Calculated properties

Calculations on an As dangling bond (backed by two Ga) near the interface of Al2O3 on As-terminated GaAs(001) (0.7 Å into the GaAs from interface 1, the upper As-terminated (001) face of GaAs against Al2O3, total charge 0, reaction: among the atoms of As• + HCl, a step that breaks Cl-H and forms As-H and Al-Cl) with LC-ωPBE (remark: one path at one site in one model; a more direct path may be much lower; not checked against measurements) yield an energy of the transition state relative to the neutral dangling bond alone and HCl in the gas of 0.80 eV. With HSE, we obtain for a Si dangling bond (backed by two Si and one Ge, a centre of the Pb family) near the interface of SiO2/Si0.5Ge0.5(001) interface with the Si0.5Ge0.5 strained to Si (0.9 Å into the Si0.5Ge0.5 from interface 1, total charge 0, reaction: Si• + HCl → Si-Cl + H) (remark: one path at one site in one model; a route with other bond changes is lower; the released atom ends up bonded, not free; not checked against measurements) an energy of the transition state relative to the neutral dangling bond alone and HCl in the gas of 1.29 eV.